When conduction electrons in trigonal K₃NaCr₂O₈ is calculated with r²SCAN + spin-orbit coupling (remark: The electrons are so heavy that they may hop rather than move in bands, which the calculation assumes), the Seebeck coefficient S at T = 600 K and doping concentration 1e+18 cm⁻³ is -826 uV/K, the Seebeck coefficient S at T = 600 K and doping concentration 1e+19 cm⁻³ is -628 uV/K, the Seebeck coefficient S at T = 600 K and doping concentration 1e+20 cm⁻³ is -430 uV/K and the Seebeck coefficient S at T = 600 K and doping concentration 1e+21 cm⁻³ is -231 uV/K.
We ran r2SCAN on Ruddlesden-Popper Sr2ZrO4 (space group I4/mmm) and found that its E above hull is 34 meV per atom, its crystal binding energy relative to isolated atoms is 6.33 eV atom⁻¹ and its crystallographic density D_x is 5.07 g/cm^3.
When Ba₂Mg₅Zn₅ (space group Pmmm, #47) is calculated with r2SCAN, the phonon energy at which the cumulative resistivity at 77 K reaches 50% of its total is 9.2 meV.
We ran r2SCAN on BaSrTi2N4 (space group P4mm) (at 300 K) and found that its heat-carrier mean free path (median) is 22 nm, its v_median of heat-carrying phonons is 2.9 km/s and its median phonon scattering time for heat-carrying modes is 8.3 ps.